{"formula": "alpha-quartz silica", "case": "point defect Na_i, charge 0, spin 1/2, about C1 symmetry, nucleus: O with 2 Si at 1.60 to 1.71 Å and 1 Na at 2.34 Å, 1.71 Å from the atom with the most spin", "xc": "r2SCAN on HSE06 geometries", "remark": "this charge is never the stable one; in a test radical the isotropic part was over 25% off the all-electron value", "isotropic hyperfine parameter a for ¹⁷O [MHz]": -25.4, "anisotropic part b of the ¹⁷O hyperfine interaction (A∥ = a_iso + 2b) [MHz]": -2.64}
{"formula": "monoclinic HfO2", "sg": "P21/c", "case": "interstitial Co, charge 0, spin 1/2, about C1 symmetry, nucleus: O with 1 Co at 1.98 Å and 4 Hf at 2.17 to 2.32 Å, 1.98 Å from the atom with the most spin", "xc": "DD-PBE0 on HSE06 geometries", "isotropic hyperfine parameter a for ¹⁷O [MHz]": -13.3, "anisotropic part b of the ¹⁷O hyperfine interaction (A∥ = a_iso + 2b) [MHz]": -1.44, "e²qQ/h for ¹⁷O [MHz]": -2.53, "spin density integrated over the atom's Voronoi cell [electrons]": -0.012}
{"formula": "theta-Al2O3", "sg": "C2/m", "case": "vacancy of Al, charge +2, spin 3/2, on the Al site with 4 O at a mean 1.77 Å, about C1 symmetry, nucleus: O with 3 Al at 1.80 to 1.96 Å, 2.98 Å from the atom with the most spin", "xc": "DD-PBE0 on HSE06 geometries", "remark": "a lower, rearranged state exists; the state is in doubt; the ground state is unsure", "isotropic hyperfine parameter a for ¹⁷O [MHz]": -16.5, "anisotropic part b of the ¹⁷O hyperfine interaction (A∥ = a_iso + 2b) [MHz]": -28.7, "e²qQ/h for ¹⁷O [MHz]": -7.62, "spin density integrated over the atom's Voronoi cell [electrons]": 0.522}